Calculated properties

gamma-copper monoiodide (F-43m, no. 216) by MACE-MPA-0 (machine-learned potential) => Hill shear modulus 13.78 GPa, modulus of elasticity (Hill average) 36.90 GPa, elastic modulus C11 49.30 GPa, elastic modulus C12 32.70 GPa, elastic modulus C44 19.34 GPa; vs lab value: C11 = 45.1 GPa (sphalerite), C12 = 30.7 GPa (sphalerite), C44 = 18.2 GPa (sphalerite)